DFT results

| Crystal | Symmetry | Case | Theory | Result |
|---|---|---|---|---|
| PbCd2TiO6 | R3, no. 146 | - | DFT-r2SCAN | atomic volume 12.9 Å³/atom |
| Cs2SnBr2F2 | Pnma, no. 62 | (010) face | r2SCAN+rVV10 | surface energy γ 0.14 J/m² |
| BiSiTe3 | R-3 | - | HSE06+D3 | highest Γ-point phonon frequency without LO–TO splitting (HSE06) 518 cm^-1; HSE06 intensity of the strongest IR band as a share of the total IR intensity 43 %; IR intensity of the strongest mode (HSE06) 622 km/mol per formula unit; HSE06 total integrated infrared absorption intensity per unit volume 9.41 km/mol per Å³ |
| AlBO3 | P6322 | - | DD-r2SCANH | DD-r2SCANH minimum direct gap minus fundamental gap 0.44 eV |